Simulation summary

Q: What does r²SCAN+rVV10 give for N_O at the 180° domain wall on (010) in polar orthorhombic HfO2 (space group Pca2_1) (defect of charge -1 at the 3-coordinated O site (0.25, 0.75, 0.25) in paraelectric parent coordinates, one per 53 Å² of wall, tetragonal pattern unreversed, polar layers unshifted) (remark: not checked against measurements; the wall is held partway through a step, so it depends on the defects' spacing; uncorrected for its images' field, which can attract the wall)?
A: The defect binding energy at the domain wall, where positive values favor binding is 0.143 eV.

Q: What does PBEsol on r²SCAN+rVV10 geometries give for a vacancy of O at the 180° domain wall on (100) in polar orthorhombic (Pca21) Hf0.5Zr0.5O2 (with the tetragonal pattern reversed and the polar layers in register, cations ordered in planes that alternate along c, charge +2, defect at (0.25, 0.25, 0.25) of the non-polar parent's cell, 4-fold O site, one defect per 51 Å² of wall) (remark: not checked against measurements; the wall slides freely from some places; uncorrected for its images' field, which can attract the wall)?
A: The defect binding energy at the domain wall, where positive values favor binding is 0.303 eV.

Q: What does r²SCAN+rVV10 give for hafnium on the niobium sublattice at the 180-degree (11-20) domain wall in R3c-phase LiNbO3 (Y wall, defect charge -1 e, site (0.5, 0.5, 0.5) of the paraelectric rhombohedral parent cell, A_wall = 82 Å² per defect) (remark: not checked against measurements; uncorrected for its images' field, which can attract the wall)?
A: The defect binding energy at the domain wall, where positive values favor binding is 0.117 eV and the absolute domain-to-domain energy difference of the defect is 0.001 eV.

Q: What does LDA on r²SCAN+rVV10 geometries give for a vacancy of Pb at the head-to-tail 90° domain wall on (101) in tetragonal PbTiO3 (charge state -2, defect at fractional coordinates (0, 0, 0) of the nonpolar parent cell, one defect per 89 Å² of domain wall) (remark: not checked against measurements; the periodic cell distorts the wall's potential step; uncorrected for its images' field, which can attract the wall)?
A: The defect binding energy at the domain wall, where positive values favor binding is 0.072 eV and the absolute domain-to-domain energy difference of the defect is 0.000 eV.

Task: estimate the r²SCAN on r²SCAN+rVV10 geometries result for substitutional Zn on the Al site at the 180° domain wall lying in the (11-20) plane of wurtzite AlN (inversion boundary with armchair structure, defects carrying charge -1, one in each 107 Å² of the wall plane) (remark: not checked against measurements; uncorrected for its images' field, which can attract the wall).
Answer: defect binding energy at the domain wall, where positive values favor binding 0.016 eV and absolute domain-to-domain energy difference of the defect 0.000 eV

Task: estimate the HSE06 on r²SCAN+rVV10 geometries result for substitutional B on the Al site at the 180° domain wall lying in the (10-10) plane of wurtzite AlN (zigzag inversion domain wall IDB*, defect charge 0, one defect in every 93 Å² of wall plane) (remark: not checked against measurements).
Answer: defect binding energy at the domain wall, where positive values favor binding 0.161 eV and absolute domain-to-domain energy difference of the defect 0.000 eV

Q: What does HSE06 on r²SCAN+rVV10 geometries give for Al_Hf at the 180° domain wall on (100) in polar orthorhombic Hf0.5Zr0.5O2 (space group Pca2_1) (tetragonal distortion pattern retained, polar layers in registry, alternating (001) cation planes, q = -1, defect at fractional coordinates (0, 0, 0) of the nonpolar parent, 51 Å² of wall per defect) (remark: not checked against measurements; the two domains differ here, though by symmetry they shouldn't; the fixed cell favours places midway through a step; uncorrected for its images' field, which can attract the wall)?
A: The defect binding energy at the domain wall, where positive values favor binding is -0.027 eV.

Task: estimate the PBEsol on r²SCAN+rVV10 geometries result for substitutional Ti on the Al site at the 180° domain wall lying in the (10-10) plane of wurtzite AlN (zigzag inversion domain wall IDB*, defect charge +1, one defect in every 93 Å² of wall plane) (remark: not checked against measurements; uncorrected for its images' field, which can attract the wall).
Answer: defect binding energy at the domain wall, where positive values favor binding 0.071 eV and absolute domain-to-domain energy difference of the defect 0.000 eV

Task: estimate the r²SCAN on r²SCAN+rVV10 geometries result for F in place of O at the head-to-tail 90° domain wall on (101) in tetragonal PbTiO3 (charge +1, defect at (0.5, 0, 0.5) of the non-polar parent's cell, one defect per 89 Å² of wall) (remark: not checked against measurements; the periodic cell distorts the wall's potential step; uncorrected for its images' field, which can attract the wall).
Answer: defect binding energy at the domain wall, where positive values favor binding 0.076 eV and absolute domain-to-domain energy difference of the defect 0.001 eV

Task: estimate the r²SCAN+rVV10 result for Ca_Hf at the 180° domain wall on (010) in polar orthorhombic Hf0.5Zr0.5O2 (space group Pca2_1) (for a defect in the -2 charge state at (0, 0, 0) of the nonpolar parent cell, one per 53 Å² of Pbca-like wall, tetragonal distortion inverted, polar layers in registry, cation layers alternating along c) (remark: not checked against measurements; uncorrected for its images' field, which can attract the wall).
Answer: defect binding energy at the domain wall, where positive values favor binding 0.069 eV and absolute domain-to-domain energy difference of the defect 0.000 eV

Task: estimate the r²SCAN+rVV10 result for substitutional B on the Ga site at the 180° domain wall lying in the (21-30) plane of wurtzite GaN (stepped IDB* (a kink each 2½ cells), propagating through movement of those kinks, net defect charge 0, one defect in each 87 Å² of wall) (remark: not checked against measurements).
Answer: defect binding energy at the domain wall, where positive values favor binding 0.262 eV and absolute domain-to-domain energy difference of the defect 0.000 eV

Q: What does r²SCAN on r²SCAN+rVV10 geometries give for a V_Ga–O_N defect pair at the 180° domain wall on the (21-30) plane of wurtzite GaN (IDB* with kinks 2.5 u.c. apart, migration step = shift of the existing kinks, q = -2, r1 = (0.333, 0.667, 0), r2 = (-0.333, 0.333, 0) (fractional, nonpolar parent cell), A_wall = 87 Å² per defect) (remark: not checked against measurements; uncorrected for its images' field, which can attract the wall)?
A: The defect binding energy at the domain wall, where positive values favor binding is 0.583 eV and the absolute domain-to-domain energy difference of the defect is 0.000 eV.

Task: estimate the r²SCAN+rVV10 result for an Y_Hf + V_O complex at the (100)-plane 180° domain wall in Pca2₁ orthorhombic HfO2 (with the tetragonal pattern reversed and the polar layers in register, charge +1, defect at (0, 0, 0) and (0.25, -0.25, 0.25) of the non-polar parent's cell, 3-fold O site, one defect per 51 Å² of wall) (remark: not checked against measurements; the defect changes its form as the wall passes; a layer can be half reversed, so the wall's places are only nominal; the wall slides freely from some places; the wall is held partway through a step, so it depends on the defects' spacing; uncorrected for its images' field, which can attract the wall).
Answer: defect binding energy at the domain wall, where positive values favor binding 1.364 eV

Q: What does r²SCAN on r²SCAN+rVV10 geometries give for substitutional P on the N site at the 180° domain wall lying in the (10-10) plane of wurtzite AlN (zigzag inversion domain wall IDB*, defect charge 0, one defect in every 93 Å² of wall plane) (remark: not checked against measurements)?
A: The defect binding energy at the domain wall, where positive values favor binding is 0.031 eV and the absolute domain-to-domain energy difference of the defect is 0.000 eV.

Task: estimate the r²SCAN on r²SCAN+rVV10 geometries result for substitutional Li on the Zn site at the 180° domain wall lying in the (21-30) plane of wurtzite ZnO (stepped IDB* (a kink each 2½ cells), propagating through movement of those kinks, net defect charge -1, one defect in each 89 Å² of wall) (remark: not checked against measurements; uncorrected for its images' field, which can attract the wall).
Answer: defect binding energy at the domain wall, where positive values favor binding 0.057 eV and absolute domain-to-domain energy difference of the defect 0.000 eV

Q: What does HSE06 on r²SCAN+rVV10 geometries give for Sc in place of Al paired with Sc in place of Al at the 180° domain wall on (21-30) in wurtzite AlN (an IDB* with a kink every 2½ cells, whose step moves those kinks, charge 0, defect at (0.333, 0.667, 0) and (-0.667, -0.333, 0) of the non-polar parent's cell, one defect per 123 Å² of wall) (remark: not checked against measurements)?
A: The defect binding energy at the domain wall, where positive values favor binding is 0.059 eV and the absolute domain-to-domain energy difference of the defect is 0.000 eV.

Task: estimate the PBEsol on r²SCAN+rVV10 geometries result for substitutional O on the N site at the 180° domain wall lying in the (10-10) plane of wurtzite AlN (zigzag inversion domain wall IDB*, defect charge +1, one defect in every 93 Å² of wall plane) (remark: not checked against measurements; uncorrected for its images' field, which can attract the wall).
Answer: defect binding energy at the domain wall, where positive values favor binding 0.131 eV and absolute domain-to-domain energy difference of the defect 0.000 eV

Q: What does r²SCAN+rVV10 give for Y in place of Hf paired with a vacancy of O at the 180° domain wall on (010) in polar orthorhombic (Pca21) Hf0.5Zr0.5O2 (with the tetragonal pattern kept and the polar layers in register, cations ordered in planes that alternate along c, charge +1, defect at (0, 0, 0) and (0.25, -0.25, 0.25) of the non-polar parent's cell, 3-fold O site, one defect per 53 Å² of wall) (remark: not checked against measurements; the wall slides freely from some places; the wall is held partway through a step, so it depends on the defects' spacing; uncorrected for its images' field, which can attract the wall)?
A: The defect binding energy at the domain wall, where positive values favor binding is 0.501 eV.

Task: estimate the PBEsol on r²SCAN+rVV10 geometries result for V_O at the 180° (010) domain wall in orthorhombic Pca2_1 ZrO2 (Pbca-type wall with reversed tetragonal displacements and in-register polar layers, defect of charge 0 at fractional coordinates (0.25, 0.25, 0.25) of the nonpolar parent, 4-fold oxygen site, wall area per defect 54 Å²) (remark: not checked against measurements).
Answer: defect binding energy at the domain wall, where positive values favor binding 0.028 eV and absolute domain-to-domain energy difference of the defect 0.000 eV

Task: estimate the HSE06 on r²SCAN+rVV10 geometries result for Zr_Hf at the 180° domain wall on (010) in polar orthorhombic HfO2 (space group Pca2_1) (Pbca-like wall, tetragonal mode reversed, polar layers in registry, charge state 0, defect at (0, 0, 0) in the nonpolar parent cell, one defect per 53 Å² of wall) (remark: not checked against measurements).
Answer: defect binding energy at the domain wall, where positive values favor binding 0.000 eV and absolute domain-to-domain energy difference of the defect 0.000 eV

Q: What does PBEsol on r²SCAN+rVV10 geometries give for Ge_Zr at the 180° domain wall on (010) in polar orthorhombic ZrO2 (space group Pca2_1) (same tetragonal distortion in both domains, no polar-layer offset, q = 0, defect at nonpolar parent coordinates (0, 0, 0), 54 Å² of DW per defect) (remark: not checked against measurements; the wall slides freely from some places)?
A: The defect binding energy at the domain wall, where positive values favor binding is 0.607 eV.

Task: estimate the HSE06 on r²SCAN+rVV10 geometries result for Al_Hf at the 180° domain wall on (100) in polar orthorhombic HfO2 (space group Pca2_1) (same tetragonal distortion in both domains, no polar-layer offset, q = -1, defect at nonpolar parent coordinates (0, 0, 0), 51 Å² of DW per defect) (remark: not checked against measurements; the fixed cell favours places midway through a step; uncorrected for its images' field, which can attract the wall).
Answer: defect binding energy at the domain wall, where positive values favor binding 0.052 eV

Q: What does r²SCAN+rVV10 give for Nb_Hf at the 180° domain wall on (010) in polar orthorhombic HfO2 (space group Pca2_1) (same tetragonal distortion in both domains, no polar-layer offset, q = +1, defect at nonpolar parent coordinates (0, 0, 0), 53 Å² of DW per defect) (remark: not checked against measurements; uncorrected for its images' field, which can attract the wall)?
A: The defect binding energy at the domain wall, where positive values favor binding is 0.236 eV and the absolute domain-to-domain energy difference of the defect is 0.001 eV.

Task: estimate the PBEsol on r²SCAN+rVV10 geometries result for substitutional C on the N site at the 180° domain wall lying in the (21-30) plane of wurtzite AlN (IDB* kinked at intervals of 2½ cells, wall step carried by those kinks, -2% equibiaxial strain normal to P, charge -1, areal defect density on the wall of 1 per 81 Å²) (remark: not checked against measurements; uncorrected for its images' field, which can attract the wall).
Answer: defect binding energy at the domain wall, where positive values favor binding 0.008 eV and absolute domain-to-domain energy difference of the defect 0.000 eV